## AlGaZnTeSe3 in P1, hole-type charge carriers
r2SCAN + SOC results
Seebeck coefficient at 300 K and a carrier concentration of 1e+18 cm⁻³: 458 uV/K
Seebeck coefficient at 300 K and a carrier concentration of 1e+19 cm⁻³: 269 uV/K
Seebeck coefficient at 300 K and a carrier concentration of 1e+20 cm⁻³: 125 uV/K
Seebeck coefficient at 300 K and a carrier concentration of 1e+21 cm⁻³: 60 uV/K

## CuYSrTeS2 in Cmcm, hole-type charge carriers
HSE06 + SOC results
Seebeck coefficient at 300 K and a carrier concentration of 1e+18 cm⁻³: 519 uV/K
Seebeck coefficient at 300 K and a carrier concentration of 1e+19 cm⁻³: 321 uV/K
Seebeck coefficient at 300 K and a carrier concentration of 1e+20 cm⁻³: 130 uV/K
Seebeck coefficient at 300 K and a carrier concentration of 1e+21 cm⁻³: 17 uV/K

## HfFeIrAl in F-43m, holes
r2SCAN + SOC results
remark: The undoped crystal's own electrons and holes change the coefficient by 10 μV/K or more up to 10¹⁹ per cm³ at 600 K and up to 10²⁰ at 900 K, and the second set's often at heavier doping and lower temperature too. Those values hang on the gap, and on giving electrons and holes the same relaxation time. HSE06 gives these bands a gap of 1.40 eV
Seebeck coefficient at 300 K and a carrier concentration of 1e+18 cm⁻³: 427 uV/K
Seebeck coefficient at 300 K and a carrier concentration of 1e+19 cm⁻³: 235 uV/K
Seebeck coefficient at 300 K and a carrier concentration of 1e+20 cm⁻³: 86 uV/K
Seebeck coefficient at 300 K and a carrier concentration of 1e+21 cm⁻³: 38 uV/K

## ordered Ge0.3125Si0.6875 in P1, hole-type charge carriers
HSE06 + SOC results
Seebeck coefficient at 300 K and a carrier concentration of 1e+18 cm⁻³: 450 uV/K
Seebeck coefficient at 300 K and a carrier concentration of 1e+19 cm⁻³: 265 uV/K
Seebeck coefficient at 300 K and a carrier concentration of 1e+20 cm⁻³: 125 uV/K
Seebeck coefficient at 300 K and a carrier concentration of 1e+21 cm⁻³: 29 uV/K

## CaTe2O5 in P21/c, electrons as charge carriers
r2SCAN + SOC results
Seebeck coefficient at 300 K and a carrier concentration of 1e+18 cm⁻³: -502 uV/K
Seebeck coefficient at 300 K and a carrier concentration of 1e+19 cm⁻³: -306 uV/K
Seebeck coefficient at 300 K and a carrier concentration of 1e+20 cm⁻³: -131 uV/K
Seebeck coefficient at 300 K and a carrier concentration of 1e+21 cm⁻³: -44 uV/K

## vimsite (calcium metaborate dihydrate), electrons as charge carriers
HSE06 + SOC results
Seebeck coefficient at 300 K and a carrier concentration of 1e+18 cm⁻³: -417 uV/K
Seebeck coefficient at 300 K and a carrier concentration of 1e+19 cm⁻³: -225 uV/K
Seebeck coefficient at 300 K and a carrier concentration of 1e+20 cm⁻³: -75 uV/K

## InYBa3S6 in R-3c, hole-type charge carriers
HSE06 + SOC results
Seebeck coefficient at 300 K and a carrier concentration of 1e+18 cm⁻³: 672 uV/K
Seebeck coefficient at 300 K and a carrier concentration of 1e+19 cm⁻³: 474 uV/K
Seebeck coefficient at 300 K and a carrier concentration of 1e+20 cm⁻³: 279 uV/K
Seebeck coefficient at 300 K and a carrier concentration of 1e+21 cm⁻³: 102 uV/K

## AlYGeO5 in Pbam, electrons as charge carriers
HSE06 + SOC results
Seebeck coefficient at 300 K and a carrier concentration of 1e+18 cm⁻³: -398 uV/K
Seebeck coefficient at 300 K and a carrier concentration of 1e+19 cm⁻³: -209 uV/K
Seebeck coefficient at 300 K and a carrier concentration of 1e+20 cm⁻³: -67 uV/K

## ordered Hg0.5Zn0.5S in Cm, hole-type charge carriers
r2SCAN + SOC results
remark: The undoped crystal's own electrons and holes change the coefficient by 10 μV/K or more up to 10¹⁸ per cm³ at 900 K, and the second set's often at heavier doping and lower temperature too. Those values hang on the gap, and on giving electrons and holes the same relaxation time. r2SCAN usually makes a gap too narrow. HSE06 gives these bands a gap of 1.52 eV
Seebeck coefficient at 300 K and a carrier concentration of 1e+18 cm⁻³: 480 uV/K
Seebeck coefficient at 300 K and a carrier concentration of 1e+19 cm⁻³: 287 uV/K
Seebeck coefficient at 300 K and a carrier concentration of 1e+20 cm⁻³: 136 uV/K
Seebeck coefficient at 300 K and a carrier concentration of 1e+21 cm⁻³: 61 uV/K

## Ba3V2S8 in R-3m, holes
HSE06 + SOC results
Seebeck coefficient at 300 K and a carrier concentration of 1e+18 cm⁻³: 515 uV/K
Seebeck coefficient at 300 K and a carrier concentration of 1e+19 cm⁻³: 317 uV/K
Seebeck coefficient at 300 K and a carrier concentration of 1e+20 cm⁻³: 126 uV/K
Seebeck coefficient at 300 K and a carrier concentration of 1e+21 cm⁻³: 72 uV/K

## ordered GaSe0.75S0.25 in P63mc, electrons as charge carriers
r2SCAN + SOC results
Seebeck coefficient at 300 K and a carrier concentration of 1e+18 cm⁻³: -515 uV/K
Seebeck coefficient at 300 K and a carrier concentration of 1e+19 cm⁻³: -319 uV/K
Seebeck coefficient at 300 K and a carrier concentration of 1e+20 cm⁻³: -144 uV/K
Seebeck coefficient at 300 K and a carrier concentration of 1e+21 cm⁻³: -47 uV/K

## CuLa3GeS7 in P63, electrons as charge carriers
HSE06 + SOC results
Seebeck coefficient at 300 K and a carrier concentration of 1e+18 cm⁻³: -526 uV/K
Seebeck coefficient at 300 K and a carrier concentration of 1e+19 cm⁻³: -329 uV/K
Seebeck coefficient at 300 K and a carrier concentration of 1e+20 cm⁻³: -148 uV/K
Seebeck coefficient at 300 K and a carrier concentration of 1e+21 cm⁻³: -38 uV/K